Simulation summary

DFT (PBEsol) gives thortveitite-type In2Si2O7 (remark: doubtful: it includes the strain energy of another functional's geometry) a formation enthalpy of -2.27 eV/atom.

HSEsol gives a (001)-oriented surface of SiGe (Pmma) (11.1 Å thick hydrogen-passivated film) a calculated band gap of 1.77 eV. As measured, Si0.5Ge0.5 (alloy, amorphous) has an optical gap of 1.45 eV (film, hydrogenated a-Si,Ge:H, about 50 at.% Ge, glow discharge, Tauc plot).

DFT (r2SCAN) gives a neutral Si vacancy in chalcopyrite MgSiN2 (I-42d) (32-atom cell, from the pure elements) an energy of formation of 11.18 eV.

DFT (PBEsol) gives InGa3P2As2 (Pm) an average volume per atom of 22.6 Å3/atom.

DFT (PBEsol) gives TaTiSi2 (tantalum titanium silicide) (R-3m) a near-Fermi-level density of states (DOS, window half-width ≈ 0.4 eV) of 0.551 states/eV per atom.

r2SCAN+rVV10 predicts that BaSrF2Cl2 (Imma) (remark: doubtful: it includes the strain energy of another functional's geometry) has a mixing enthalpy with respect to P4/nmm BaFCl and P4/nmm SrFCl of 14.40 meV atom⁻¹.

DFT (PBEsol) predicts that the (100) surface of HfTiO4 (I-4m2) (7.8 Å film) has a surface formation energy of 0.77 J m-2.

DFT (PBE) predicts that a neutral aluminum vacancy in wurtzite AlP (P63mc) (48-atom host supercell) (remark: doubtful) has a total magnetization of the cell of 2.925 μ_B.

DFT (r2SCAN) predicts that Si substituting for P (next to 1 Al and 3 In) in In3AlP3As (P3m1) (16.7% Si) (remark: doubtful) has a total magnetization of the cell of 0.371 μ_B and a highest spin moment of any atom of 0.098 μ_B.

DFT (PBE) predicts that a (010)-oriented surface of Ta2O5 (tantalum oxide) (Pmmn) (6.5-Å-thick slab) has an E_vac − E_VBM of 5.50 eV.

PBE+D3(BJ) predicts that Cd substituting for Ga in InGaS2 (R3m) (1 in 7) has a unit-cell edge length a of 3.770 Å, a unit-cell parameter c of 23.26 Å, a ⟨d_NN⟩ (dopant site, 4-fold coordination) of 2.617 Å and an atomic volume change ΔΩ/Ω_0 of 0.556 %.

DFT (r2SCAN) predicts that BaSn5 (P6/mmm) (remark: doubtful) has a near-Fermi-level density of states (DOS, window half-width ≈ 0.2 eV) of 0.392 states/eV per atom.

DFT (PBE) predicts that a (11-20)-oriented surface of wurtzite BeTe (16.0-Å-thick slab) has a nearest-neighbor distance averaged over all atoms of 2.420 Å, a vertical distance between the film's topmost and bottommost nuclei of 14.24 Å and a minimum atomic pair distance r_min of 2.362 Å.

revPBE gives a neutral aluminum vacancy in LiAlBr4 (lithium aluminum bromide) (Cmmm) (48-atom supercell, referenced to the pure elements) (remark: doubtful: it includes the strain energy of another functional's geometry) an energy of formation of 6.15 eV.

HSEsol predicts that the (11-20) surface of Ga3SbAs2 (P3m1) (8.4 Å film) has a calculated E_g (direct) of 1.548 eV.

DFT (LDA) predicts that a (10-10)-oriented surface of Ca-Ga compound CaGa2 (P63/mmc) (3.8-Å-thick slab) (remark: doubtful: it includes the strain energy of another functional's geometry) has a surface formation energy of 1.22 J m-2.